Computed values

Task: estimate the r2SCAN+SOC result for Zr2NbVW2 (C2/m) (remark: doubtful: it includes the strain energy of another functional's geometry).
Answer: alloy formation enthalpy from the Imma parent compounds ZrNbW and ZrVW 6.752 meV/atom